Computed values

| Formula | Symmetry | Functional | ΘD (elastic) [K] |
|---|---|---|---|
| BeCdHgTe₃ | P3m1 | DFT-PBEsol | 174.8 |
| ordered Ga₀.₅Al₀.₅Sb | Pmc2₁ | PET-MAD-S 1.6+D3(BJ) (machine-learned potential) | 261.6 |
| Sc₂HfN₂ | Immm | DFT-HSE06 | 547.4 |
| InGaSe₃ | Cc | PET-OMat-S (machine-learned potential) | 186.3 |
| NiGaP | F-43m | DFT-PBEsol | 316.0 |
| Ti3Cu2NiGaAl2 | Amm2 | DFT-PBEsol | 468.2 |
| HfThCl₈ | I-4m2 | PET-OMat-S (machine-learned potential) | 220.2 |
| Mg₂HfIn | P4/mmm | DFT-PBEsol | 314.2 |